Q: What does DD-RSH-CAM give for S substituting for O (SO) in HfZrO4 (P2_1, no. 4) (ordered alloy, lattice site 2a, coordination shell Zr ×2, Hf ×1, O ×1 at avg. 2.21 Å) (remark: a further charge may be stable; a charge may not be stable)?
A: The maximum stable charge state, q_max is 4 e and the lowest value of q among the stable charge states is -2 e.

Q: What does r2SCAN with HSE06 band edges give for a substitutional B impurity (BGe) in Ge (remark: this method missed its lab check)?
A: The maximum stable charge state, q_max is 0.00 e and the lowest value of q among the stable charge states is -1 e.

Task: estimate the DD-RSH-CAM result for the Zn interstitial (Zn(i)) in corundum (Al2O3) (remark: a lower state may be missing; this method missed its lab check).
Answer: maximum stable charge state, q_max 2 e and lowest value of q among the stable charge states -4 e

Task: estimate the DD-RSH-CAM result for F substituting for O (FO) in ZnO (remark: a further charge may be stable; this method missed its lab check).
Answer: maximum stable charge state, q_max 1 e and lowest value of q among the stable charge states 0.00 e

Q: What does DD-RSH-CAM give for the Zn interstitial (Zn(i)) in baddeleyite (ZrO2) (remark: a further charge may be stable; a lower state may be missing; this method missed its lab check)?
A: The maximum stable charge state, q_max is 2 e and the lowest value of q among the stable charge states is 0.00 e.

Task: estimate the HSE06 result for Cr substituting for Te (CrTe) in α-TeO2 (P4_12_12, no. 92) (remark: this method missed its lab check).
Answer: maximum stable charge state, q_max 2 e and lowest value of q among the stable charge states -2 e

Task: estimate the r2SCAN with HSE06 band edges result for the Mo interstitial (Mo(i)) in ZnSe (remark: a lower state may be missing; a further charge may be stable).
Answer: maximum stable charge state, q_max 3 e and lowest value of q among the stable charge states 0.00 e

Task: estimate the r2SCAN with HSE06 band edges result for the P interstitial (P(i)) in zinc-blende GeSi (F-43m, no. 216) (remark: a lower state may be missing).
Answer: maximum stable charge state, q_max 1 e and lowest value of q among the stable charge states -1 e

Task: estimate the r2SCAN with HSE06 band edges result for Ga on Ta's site in B-Ta2O5 (C2/c) (remark: a further charge may be stable).
Answer: maximum stable charge state, q_max 0.00 e and lowest value of q among the stable charge states -2 e

Task: estimate the HSE06 result for Sn on Al's site in α-AlF3 (R-3c) (remark: this method missed its lab check).
Answer: maximum stable charge state, q_max 1 e and lowest value of q among the stable charge states -1 e

Q: What does DD-RSH-CAM give for the Zn interstitial (Zn(i)) in wurtzite CdS (remark: a further charge may be stable; a lower state may be missing; this method missed its lab check)?
A: The maximum stable charge state, q_max is 2 e and the lowest value of q among the stable charge states is 0.00 e.

Q: What does r2SCAN with HSE06 band edges give for the vanadium interstitial in Si (remark: a lower state may be missing)?
A: The maximum stable charge state, q_max is 2 e.

Task: estimate the HSE06 result for the Si interstitial (Si(i)) in B4C (Cm, no. 8) (remark: a lower state may be missing; this method missed its lab check).
Answer: maximum stable charge state, q_max 4 e

Task: estimate the HSE06 result for N substituting for O (NO) in alpha-SnO (remark: this method missed its lab check).
Answer: maximum stable charge state, q_max 0.00 e and lowest value of q among the stable charge states -1 e

Task: estimate the r2SCAN with HSE06 band edges result for Y on Al's site in GaAl7N8 (Cm) (an ordered alloy, on the 2a site with 4 N neighbours at a mean 1.90 Å) (remark: a further charge may be stable).
Answer: maximum stable charge state, q_max 1 e and lowest value of q among the stable charge states 0.00 e

Task: estimate the r2SCAN with HSE06 band edges result for H substituting for O (HO) in rutile TiO2 (P4_2/mnm, no. 136) (remark: a further charge may be stable; this method missed its lab check).
Answer: maximum stable charge state, q_max 1 e and lowest value of q among the stable charge states 0.00 e